| Formula | System | Functional | Remark | Ru 3d5/2 binding energy (referenced to the Fermi level, calibrated to one measured line) [eV] | Ru 3d5/2 relative binding energy (substrate line set to zero) [eV] |
|---|---|---|---|---|---|
| bare Ru(0001) | surface Ru atom (bonded to H and 9 Ru, and to C of the adsorbate; 0.1 Å above the adsorbate-free surface's top heavy atom; one of 3 alike) beside reacted Mo(C6H6)2 (split into C12H10Mo (on Ru) and 2 × H (on Ru)), coverage 0.99 per nm² | RPBE ΔSCF on r²SCAN+rVV10 geometries | its lab check passed, but had no case like this; other products may be lower | 279.83 | -0.16 |